PBEsol predicts that a WC-type chromium monocarbide(11-20) slab (film 4.0 angstroms in thickness) (remark: doubtful) has an average nearest-neighbor distance ⟨dNN⟩ of 1.915 angstrom, a slab thickness between the outermost nuclei of 2.462 angstrom and a minimum interatomic distance of 1.876 angstrom.